DFT results

Co2Ge (cobalt germanide) [No. 62] by PBEsol → volume per atom 11 Å3/atom
Si4GeCSn2 [Pm] by rSCAN → volume per atom 21 Å3/atom
Co-Sn compound Co8Sn [No. 139] by r2SCAN → volume per atom 12 Å3/atom
Sc5AsSe5 [No. 12] by MACE-MPA-0 (machine-learned potential) → volume per atom 22 Å3/atom
BaAg2SnS3Se [No. 1] by MACE-MPA-0 (machine-learned potential) → volume per atom 27 Å3/atom
Ni5Pd3B4 (nickel palladium boride) [No. 8] by PBEsol → volume per atom 10 Å3/atom
Hf-Pd-In compound HfPd5In4 [No. 123] by PBEsol → volume per atom 17 Å3/atom
SrAgBiSe3 (strontium silver bismuth selenide) [No. 11] by HSE06 → volume per atom 28 Å3/atom